Calculated properties

crystal  case  theory  remark  result
OH⁻ attack on a Ti(OH)2F-OTi(OH)3 cluster representing TiO2 with Ti–O bond rupture in aqueous medium  3 extra explicit H2O, [etchant] = 1 M, hydrolysis pathway  PBE0-D3(BJ)/SMD//B3LYP-D4  this method missed its lab check; includes the metal's uptake of water; the metal may hold too few waters; forms with a further bridge, which can be much lower, were left out  ΔG_RC relative to isolated reactants (T = 25 °C) -57.3 kJ/mol; ΔG(separated reactants → TS) at 25 °C for Ti–O rupture -9.4 kJ/mol; G(product complex) − G(separated reactants) at 25 °C -26.7 kJ/mol
reaction of NH2OH, via its O atom, with the SiO2 cluster model Si(OH)F2-OSiH3 that breaks the Si–O bond in aqueous solution  extra explicit waters: 3, etchant: 1 M, mechanism: associative  PBE0-D3(BJ)/SMD//B3LYP-D4  this method missed its lab check  ΔG_RC relative to isolated reactants (T = 25 °C) 2.1 kJ/mol; ΔG‡(TS1) vs. separated reactants (Si–O formation, 25 °C) 24.4 kJ/mol; G(first intermediate, adduct) − G(separated reactants) at 25 °C 0.2 kJ/mol; Gibbs free energy of TS2 (Si–O bond formation) relative to the separated reactants at 25 °C 44.5 kJ/mol; Gibbs energy ΔG of the 2nd intermediate (addition complex) relative to the infinitely separated reactants at 25 °C 34.1 kJ/mol; TS3 Gibbs energy vs. free reactants (3 H transfers, 25 °C) 59.8 kJ/mol